Calculated properties

DFT (PBEsol) predicts that polar o-Hf0.5Zr0.5O2 with 18.8% of the cations replaced by Gd and 4.69% of the O sites left vacant as compensation (0 GPa, Hf13Zr13Gd6O61 quasirandom supercell, single configuration) (remark: not checked against measurements; the polar phase is strongly distorted; a more distorted form of the stress-free polar phase is lower) has an arithmetic mean of the Voigt and Reuss bulk moduli of 192 GPa and a Hill-averaged shear modulus of 78 GPa.
DFT (r2SCAN) predicts that polar o-HfO2 with 6.25% of the cations replaced by In and 1.56% of the O sites left vacant as compensation (0 GPa, Hf30In2O63 quasirandom supercell, single configuration) (remark: not checked against measurements) has an arithmetic mean of the Voigt and Reuss bulk moduli of 218 GPa and a Hill-averaged shear modulus of 109 GPa.
DFT (PBEsol) gives polar orthorhombic ZrO2 (No. 29) with La on 6.25% of cation sites, filling adjacent cation planes perpendicular to the b axis one after another, and compensating vacancies on 1.56% of O sites (no applied stress or strain, modeled with a Zr30La2O63 cell) (remark: not checked against measurements) an arithmetic mean of the Voigt and Reuss bulk moduli of 194 GPa and a Hill-averaged shear modulus of 93 GPa.
hybrid DFT (HSE06) gives polar orthorhombic (Pca21) ZrO2 with Si on 6.25% of the cation sites (stress-free, one quasi-random Zr30Si2O64 cell) (remark: not checked against measurements; the polar phase is strongly distorted; uncertain, as one strain is very soft) an arithmetic mean of the Voigt and Reuss bulk moduli of 158 GPa and a Hill-averaged shear modulus of 47 GPa.